Simulation summary

TaCu3Al (space group Cmcm) by MACE-MPA-0 (machine-learned potential) (remark: doubtful: it relaxed to a cell whose proportions differ from the given one's by over 8%) -> lowest optical phonon frequency at Γ (imaginary shown as negative) 80.39 cm⁻¹
hexagonal Pt3Cr (space group P6_3/mmc), parallel spins by LDA -> net magnetic moment μ 0.6 μ_B/atom; vs experimental value: Pt3Cr (Cu3Au type, Pm-3m): saturation moment per atom 0.545 μB (0 K, ordered state)